Crystal & Space group & System & Method & Result \\
\hline
AlGaP$_2$ & P3m1 & (0001)-plane biaxial strain: +1% & GFN1-xTB (tight binding) & V/N 22.3 Å^3/atom \\
ScInN$_2$ & P3m1 & - & DFT-LDA & electron band mass 0.22 m0 \\